DFT results

Q: What does r2SCAN+rVV10 give for CsAg5Te3 (P42/mnm)?
A: The bulk modulus B is 35 GPa.

Q: What does r²SCAN give for RbMoAs (P63/m)?
A: The bulk modulus B is 18 GPa.

Q: What does r²SCAN give for MgMoB4 (P6/mmm)?
A: The bulk modulus B is 214 GPa.

Q: What does r²SCAN give for ScZrPd2 (Fm-3m)?
A: The bulk modulus B is 133 GPa.

Task: estimate the GGA-PBE result for CeB2 (P6/mmm).
Answer: bulk modulus B 151 GPa

Task: estimate the GGA-PBE result for La3B12O2 (I4/mmm).
Answer: bulk modulus B 108 GPa

Task: estimate the r²SCAN result for LiCo2AsP (P4/mmm).
Answer: bulk modulus B 108 GPa

Task: estimate the r²SCAN result for W11B4P4 (P-4m2).
Answer: bulk modulus B 301 GPa

Task: estimate the r²SCAN result for YCuSn (P63/mmc).
Answer: bulk modulus B 77 GPa

Q: What does r2SCAN+rVV10 give for KAg2P3 (C2/c)?
A: The bulk modulus B is 57 GPa.

Q: What does r²SCAN give for Rb2TaNbO6 (P4mm)?
A: The bulk modulus B is 64 GPa.

Q: What does r²SCAN give for ScV2Al4 (I4/mmm)?
A: The bulk modulus B is 126 GPa.

Q: What does r2SCAN+rVV10 give for BaAuSb (P63/mmc)?
A: The bulk modulus B is 53 GPa.

Q: What does r²SCAN give for LiMg2AlGe2 (P-4m2)?
A: The bulk modulus B is 57 GPa.

Task: estimate the r2SCAN+rVV10 result for AuSbTe (P63mc) (no spin).
Answer: bulk modulus B 74 GPa

Task: estimate the r2SCAN+rVV10 result for sodium fluoride (I41md).
Answer: bulk modulus B 55 GPa
As measured, NaF (cubic, Fm-3m) has a bulk modulus of 49 GPa (polycrystal, 293 K).

Task: estimate the r2SCAN+rVV10 result for BaAg4Te3 (Cmcm).
Answer: bulk modulus B 45 GPa

Q: What does GGA-PBE give for AlB2-type terbium diboride?
A: The bulk modulus B is 162 GPa.

Q: What does r²SCAN give for FeScF6 (R-3)?
A: The bulk modulus B is 16 GPa.

Task: estimate the r²SCAN result for ThGa2 (P6/mmm).
Answer: bulk modulus B 101 GPa

Task: estimate the GGA-PBE result for YNi3Al2 (P6/mmm).
Answer: bulk modulus B 125 GPa

Task: estimate the r²SCAN result for FeBeB (P-62m).
Answer: bulk modulus B 215 GPa

Q: What does r²SCAN give for EuPd2Si2 (I4/mmm)?
A: The bulk modulus B is 115 GPa.

Task: estimate the r²SCAN result for Pr3Au5In (P63/mcm).
Answer: bulk modulus B 83 GPa